| Crystal | Space group | Case | Functional | Remark | Result |
|---|---|---|---|---|---|
| Zn<sub>2</sub>GeSiN<sub>4</sub> | Pc, no. 7 | (010) biaxial strain, ε<sub>∥</sub> = +3%, ε<sub>⊥</sub> = 0 | revPBE+D3(BJ) | doubtful | hole eff. mass (directional harmonic avg.) 1.138 m0 |
| K<sub>3</sub>RbSeTe<sub>4</sub> | Imm2, no. 44 | under biaxial strain of -0.5% in the (001) plane | DFT-HSE06 | - | computed band gap E<sub>g</sub> 1.17 eV |
| InGa<sub>2</sub>As<sub>3</sub> (indium gallium arsenide) | Cmc2<sub>1</sub>, no. 36 | - | HSE06@PBE | - | computed band gap E<sub>g</sub> 0.88 eV |
| 2H-CuAlO<sub>2</sub> | P6<sub>3</sub>/mmc, no. 194 | under biaxial strain of +1% in the (0001) plane | DFT-PBEsol | - | computed band gap E<sub>g</sub> 1.94 eV |
| Ni<sub>2</sub>AuSn intermetallic | P4/mmm, no. 123 | under biaxial strain of +1.2% in the (001) plane | DFT-r2SCAN | - | V/N 14.5 Å³ per atom |
| GaBAsP | R3m, no. 160 | - | r²SCAN+rVV10 | - | electron band mass 0.31 m0 |
| ordered Ga<sub>0.5</sub>Al<sub>0.5</sub>P | P-4m2, no. 115 | under biaxial strain of -0.5% in the (001) plane | DFT-PBE | - | static ε<sub>r</sub> 11.6 |
| Zn<sub>4</sub>SSe<sub>2</sub>Te | Pmm2, no. 25 | under uniaxial strain of +1% in the [100] direction | GLLB-SC | - | computed band gap E<sub>g</sub> 2.00 eV |
| Ba2ZrNbO6 | P4/mmm | - | DFT-PBE | - | wavenumber of the lowest-lying optical phonon at the Brillouin zone centre (negative if imaginary) 88.01 cm⁻¹ |
| HfSTe | - | sheet, +2% biaxial strain in its plane | MS2 | doubtful | valence band maximum below the vacuum level 4.87 eV |
| HfSiC<sub>2</sub> | P6<sub>3</sub>mc, no. 186 | - | PBE+SOC | - | electron band mass 0.55 m0 |
| NbWSi4 | Amm2 | - | DFT-PBEsol | - | E<sub>f</sub> -0.26 eV/atom |